First-principles data

Cs3RbSc4S8 [R3m] / r2SCAN+rVV10 / energy of mixing from CsScS2 and RbScS2 in the R3m structure 4.036 meV/atom